DFT results

[DFT (r2SCAN)] amorphous InGaZnO4 (cooled at 3 K/ps), O atom (bonded to 1 In, 1 Ga and 2 Zn; 3.17 Å from the defect) at interstitial H (charge -1; as a hydroxyl; nearest metals Ga at 2.4 Å, Zn at 2.5 Å, Zn at 2.9 Å, Zn at 2.9 Å and Ga at 3.1 Å) (remark: such values missed their lab check; a learned potential made the glass; metals trap two of the electrons, and in HSE06 such forms are almost never as stable as charge +1): ¹⁷O NMR quadrupolar coupling parameter C_Q = -3.17 MHz, quadrupolar asymmetry parameter η_Q = 0.88